Simulation summary

- Ta7Ni (I4/mmm), on the lattice of V7Ni: r2SCAN calculated energy gap 0.00 eV
- ordered Sn0.2Si0.8 (Imm2): PET-OMAD-S (machine-learned potential) average volume per atom 22.5 A^3/atom
- Sc4HgAs4Se (R3m): r2SCAN formation enthalpy -0.96 eV per atom
- NaHgN3O6 (R3): HSE06+BSE electron–hole binding energy of the lowest direct excitonic state 1.498 eV
- Ru2As3N (Pm): r2SCAN+rVV10 (remark: doubtful: it includes the strain energy of another functional's geometry) formation enthalpy -0.04 eV per atom
- TaHfSe4 (C2/m): rev-vdW-DF2 formation enthalpy -1.05 eV per atom
- B19 PtTi: PBEsol+DMFT largest long-lived d-shell local moment in the paramagnetic state 0.218 μB, max. instantaneous d moment 1.614 μB, m*/m_band 1.205
- Ga5Zr3 (Pmmm): PBEsol D(E) averaged from about 0.2 eV below to about 0.2 eV above E_F 0.497 states/eV per atom
- VTiGe2 (Pmm2), biaxially strained by +3% in the (100) plane: PBEsol average volume per atom 15.3 A^3/atom
- ZrAl4GeS10 (Amm2), biaxially strained by -0.5% in the (100) plane: r2SCAN average volume per atom 20.6 A^3/atom
- Mo2Ru2Nb3 (R-3m): HSE06 calculated energy gap 0.00 eV
- RhMo2Ta3 (P4/mmm): MS-PBEl D(E) averaged from about 0.2 eV below to about 0.2 eV above E_F 0.634 states/eV per atom
- Rh4CoPtAl6 (P4/mmm): PBEsol average volume per atom 13.0 A^3/atom
- MnLaGe (P4/nmm), +2% axial strain in the [001] direction: WC net spin moment 0.61 μB per atom
- Ba3TaO6 (C2/m): TM D(E) averaged from about 0.2 eV below to about 0.2 eV above E_F 1.139 states/eV per atom
- RhMn (Pm-3m): r2SCAN net spin moment 2.08 μB per atom